DFT results

## SrNbNO2 (I4cm)
DFT-PBEsol results
elastic constant C44: 93.59 GPa
Poisson's ratio (Hill average): 0.225
longitudinal speed of sound in a polycrystal: 6.623 km/s
transverse speed of sound in a polycrystal: 3.945 km/s
elastic Debye temperature: 551.6 K

## Bi₃InNi₂ (P4₂/mcm)
PET-OMat-S (machine-learned potential) results
elastic constant C44: 10.37 GPa
highest zone-centre vibration of the computed cell: 133.7 cm⁻¹
Poisson's ratio (Hill average): 0.385
longitudinal speed of sound in a polycrystal: 3.137 km/s
transverse speed of sound in a polycrystal: 1.357 km/s
elastic Debye temperature: 159.2 K